Formula; Symmetry; System; Method; Remark; Result
otherwise H-covered Si(001)-2×1 with unrebonded SB steps; -; "reaction Si2H5* + H* → SiH2* + SiH4(g) (elimination from an adsorbed fragment; the group's SiH3 leaves with the other site's H) at two neighbouring atoms of a step's edge (Si-Si2H5 and Si-H), 4.73 nm² cell"; r2SCAN+rVV10; "not checked against measurements; includes a rearrangement after desorption"; E_des (product) -1.27 eV
the reaction CH3C(C)C(C)(CH3)O* → CH3C(C)C(CH3)O* + C* on Ru(0001); -; -; optB88-vdW//rev-vdW-DF2; the same calculation in rev-vdW-DF2 missed its lab check; Ea from the adsorbed reactant 0.74 eV
Sc-doped, O-deficient tetragonal ZrO2 (P42/nmc) with Sc on 6.25% of cation sites and compensating vacancies on 1.56% of O sites; -; polar-phase (001) in-plane lattice, ε∥ = 0%, this phase in its lowest-energy epitaxial orientation, single quasirandom Zr30Sc2O63 supercell; r2SCAN+rVV10; this method missed its lab check; energy relative to the polar orthorhombic Pca2_1 film 17.9 meV per formula unit
NiAl; Pm-3m; free-standing 1.29 nm thick (100) film, 9 atomic layers, both faces Al-terminated, with 6.1 Cl atoms/nm² adsorbed in an ordered layer on the top face, 300 K, current along [010]; PBEsol on rescaled r2SCAN geometries; not checked against measurements; "conductance per unit width in the ballistic limit (Fermi energy shifted by -0.2 eV) 15.1 G₀/nm; conductance per unit width in the ballistic limit (Fermi energy shifted by -0.1 eV) 13.9 G₀/nm; conductance per unit width in the ballistic limit (Fermi energy shifted by +0.1 eV) 15.2 G₀/nm; conductance per unit width in the ballistic limit (Fermi energy shifted by +0.2 eV) 14.4 G₀/nm"
iridium; Fm-3m, #225; freestanding 0.19-nm-thick (100)-oriented thin film, 1-atomic-layer slab, [001] transport direction, 300 K; PBEsol on rescaled r2SCAN geometries; "not checked against measurements; the relaxation wasn't fully converged; functionals differ widely on its moments"; "conductance per unit width in the ballistic limit (Fermi energy shifted by -0.2 eV) 11.9 G₀/nm; conductance per unit width in the ballistic limit (Fermi energy shifted by -0.1 eV) 12.2 G₀/nm; conductance per unit width in the ballistic limit (Fermi energy shifted by +0.1 eV) 11.6 G₀/nm; conductance per unit width in the ballistic limit (Fermi energy shifted by +0.2 eV) 11.5 G₀/nm"
an O vacancy near the interface of SiO2 on Si0.5Ge0.5(001) strained to Si; -; 0.7 Å into the amorphous SiO2 from interface 2, at a site bonded to 2 Si, Fermi level at the VBM of Si0.5Ge0.5, against O2 molecules; DFT-HSE06; "one site in one model; includes a wider rearrangement of the stack; the carrier is trapped on other atoms nearby; not converged with the cell's size; not checked against measurements"; E^f (q = -2) 8.65 eV
aqueous ligand substitution [TaO(C2H4NO2)(OH)2(H2O)] + C2H5NO2 → [TaO(C2H4NO2)2(OH)(H2O)] + H2O; -; ligand, in any protonation state: glycinate; ωB97M-V/SMD//B3LYP-D4 with 12 explicit outer waters plus a DLPNO-CCSD(T) correction found without them; not checked against measurements, and ωB97M-V/SMD's mean absolute error on binding constants is 1.8 log units; logarithmic equilibrium constant log K at 25 °C 0.3
amorphous LaAlO3; -; reaction La-O + NH3 → La-NH2 + H-O of one molecule with one La-O bond, at one 2.28 Å bond picked for a low transition state, with the attacked La bonded to 6 O, and the leaving O to 3 La at angles of 103° and 114° to the bond; r2SCAN+rVV10; a learned potential made the glass; "theoretical gamma-point energy gap of the simulation cell before exposure to the molecule 4.15 eV; theoretical zone-center band gap of the supercell with the intact molecule next to the reaction site 4.17 eV"
gaseous SiH3OCH(CH3)2; -; -; ωB97X-D3(BJ); -; permanent dipole moment 1.33 D
interstitial H near the interface of SiO2 on the polar faces of 4H-SiC; -; 1.0 Å into the 4H-SiC from interface 1, the Si face, (0001), of 4H-SiC against SiO2, bonded to 1 C + 1 Si at charge +1, bonded to 3 Si at charge -1; HISS; "one site in one model; its depth differs with its charge; the same calculation in HSE06 missed its lab check"; U_eff = E(q+1) + E(q−1) − 2E(q) at q = 0 -1.20 eV
Ni2Al3; P-3m1, #164; Ni_Al defect, Al(2d) site; RPBE + defect scattering theory; not checked against measurements; isotropic average of the dilute-limit defect resistivity per at.% 19.2 μΩ cm per at.%
rutile TiO2 with 4 Sn for Ti in 8 formula units; -; one quasi-random cell, stress-free, space group Cm, the ideal rutile cell's axes a ≤ b, single domain at 0 K and fixed strain; r2SCAN+rVV10 with PBEsol's Born charges and ε∞; "this method missed its lab check; the cell is polar, so this may be a frozen ferroelectric's response; undoped rutile TiO2 comes out much too soft"; "isotropic average of the static dielectric tensor 41.4; εs along a 40.6; static dielectric tensor component εbb 40.6; zero-frequency relative permittivity for E ∥ c 43.0"
*CNH → *CN + *H over Co(0001); -; -; r2SCAN+rVV10//rev-vdW-DF2; the same calculation in rev-vdW-DF2 missed its lab check; Ea from the adsorbed reactant 0.54 eV
gas-phase dissociation GaMe(OH2)⁻ (in loosely held pieces) → Ga(OH2)⁻ (as loosely held pieces) + CH3; -; -; ωB97M-V//ωB97X-D3(BJ); "not checked against measurements; more diffuse functions might bind the anion more; the ion is at best metastable; a dipole-bound anion wouldn't show in this basis"; dissociation energy at 0 K 2.31 eV
HfCl4 adsorbate on the (101) surface of α-cristobalite SiO2 with a single silanol coverage of 4.9 per nm²; -; molecular adsorbate, areal density 0.61 nm⁻²; RPA+rSE@PBEsol//r2SCAN+rVV10; not checked against measurements; E_ads (negative for stable adsorption) -1.18 eV
N2 on the bare surface of amorphous InGaZnO4; -; molecular adsorbate, areal density 0.86 nm⁻²; r2SCAN+rVV10; one small patch, and a learned potential made the glass; "shortest bond length between an N atom of the adsorbate and an Zn atom of the surface 2.27 Å; largest N-N bond length change, adsorbed minus free molecule 0.000 Å"
peroxide state of self-trapped holes (charge +2) in amorphous In-Zn oxide with cation ratio In:Zn = 1:5; -; within a few angstroms of a valence-band-edge oxygen atom, originally with zinc neighbors at 1.94, 1.99, 2.03 and 2.06 Å; DFT-r2SCAN; "a learned potential made the glass; not checked against measurements, and a related check on crystals missed; one site in one model; includes a lasting rearrangement of the glass; the holes would rather be in the valence band"; "(2+/0) defect level below the bottom of the conduction band 1.43 eV; (2+/0) defect level above the top of the valence band -0.39 eV"
β-Ga2O3; C2/m; Fe on Ga's site, octahedral Ga site, neutral, 5 unpaired electrons, averaged over directions; HSE06 (partly with r2SCAN force constants) + T-matrix and Boltzmann transport; "the same calculation in r2SCAN missed its lab check; leaves out scattering by the defect's spin or reorientation; the change in the bonds probably reaches beyond the atoms calculated"; "300 K lattice thermal conductivity at a defect density of 1E17 cm-3 16.2 W/mK; lattice thermal conductivity at 300 K for a defect concentration of 1 × 10¹⁸ cm⁻³ 16.2 W/mK; phonon thermal conductivity at 300 K and a defect density of 1 × 10¹⁹ cm⁻³ 16.2 W/mK; lattice thermal conductivity at 300 K for a defect concentration of 1 × 10²⁰ cm⁻³ 16.2 W/mK; phononic thermal conductivity at 300 K with 1 × 10²¹ defects per cubic centimetre 15.4 W/mK"
half-Heusler CaAuBi; -; geometry optimized at the r²SCAN level; LAK + Boltzmann transport with a constant mean free path; "the same calculation in r2SCAN missed its lab check; without dispersion, so weakly bound layers or chains may lie too far apart"; ordinary RH (295 K, B → 0) -126 ×10⁻¹⁰ m³/C
Mo(OH)N* dissociation to MoN* + OH* on β-Mo2N(001) (Mo/N termination); -; -; rev-vdW-DF2; this method puts whole depositions too far uphill; energy of reaction with all species adsorbed separately 0.93 eV
bare TiN(100) versus amorphous Si3N4 with 4.3 NH2 and 4.3 NH per nm²; -; "initial uptake of tricarbonyl(trimethylenemethane)ruthenium after the inhibitor benzotriazole (100 Pa; a full layer wherever it stays), precursor at 10 Pa"; transition-state theory on r2SCAN+rVV10 (no better than guessing on published processes); "this method missed its lab check on sticking probabilities; first steps on ideal surfaces, not a film's selectivity; one patch of a glass that a learned potential made; the limits are for a further step that takes 1 s or no time; the slab has a lower form; this approach missed its lab check on selectivity; uptake on Si3N4 may be too low; uptake on TiN(100) is rough"; "lower limit of log10(uptake rate on TiN(100) / uptake rate on Si3N4) at 150 °C -40.5; lower limit of log10(uptake rate on TiN(100) / uptake rate on Si3N4) at 250 °C -33.1; lower limit of log10(uptake rate on TiN(100) / uptake rate on Si3N4) at 350 °C -28.1; upper estimate of the log10 relative uptake rate, TiN (100) versus Si3N4, at 150 °C -34.9; upper estimate of the log10 relative uptake rate, TiN (100) versus Si3N4, at 250 °C -26.7; upper estimate of the log10 relative uptake rate, TiN (100) versus Si3N4, at 350 °C -22.8"
gaseous MoCl2(CO)⁻; -; quartet, anion of: carbonyldichloromolybdenum; B2GP-PLYP-D3(BJ)//ωB97X-D3(BJ); -; Eel(doublet) − Eel(quartet) 0.02 eV
Hf-site W in amorphous Hf41Si11N48; -; mean of the per-site values; DFT-r2SCAN; "not checked against measurements; a learned potential made the glass; the electronic state varies in some hops; sites were chosen for an easy hop of the host's atom"; "Em (hop into adjacent Hf vacancy) 1.58 eV; excess activation energy of vacancy-mediated hopping over Hf's own (hop barrier difference less vacancy binding) 0.16 eV"
SiHBr2 adsorbed on Si-terminated ZrSi2(021) (axes c < a < b); -; -; rev-vdW-DF2; -; "net adsorbate charge (Bader partitioning of the electron density) -0.41 e; Δφ on adsorption at 0.92 nm² per adsorbate 0.00 eV; wavenumber of the stiffest harmonic adsorbate mode 1738 cm-1"